DFT results

| Formula | Symmetry | Case | Method | Result |
|---|---|---|---|---|
| Ti2RhCuAl8 | P4/mmm | Si substituting for Al (next to 5 Al, 2 Rh and 2 Ti), 1 in 16 | PBEsol | density of states N(E) averaged over approximately E_F ± 0.4 eV 0.492 states/eV per atom |
| BaInAgSSe2 | #63 | - | MACE-MPA-0 (machine-learned potential) | θ_D from elastic constants 182.8 K |
| GeSiCSn (010) | #25 | t_film = 9.4 Å | r2SCAN | specific surface energy 1.2 J m⁻² |
| intermetallic Pt7Pd2 (0001) | #162 | t_film = 20.3 Å | HSE06 | work function Φ 5.9 eV |
| cesium magnesium chromium hydride Cs2MgCrH6 | #164 | - | LAK | largest on-site spin moment 2.041 Bohr magnetons |
| intermetallic Ca4AuGa3 | #25 | Pt atom occupying an Au lattice site, 1 of 4 replaced | r2SCAN | density of states N(E) averaged over approximately E_F ± 0.4 eV 0.613 states/eV per atom |
| intermetallic BaMg2PtAu (100) | #107 | t_film = 8.7 Å | PET-MAD-S 1.6 (machine-learned potential) | specific surface energy 0.9 J m⁻² |
| barium vanadium oxide Ba2V2O7 | #12 | (110) surface, t_film = 12.3 Å | HSE12s | CBM depth below vacuum 1.6 eV |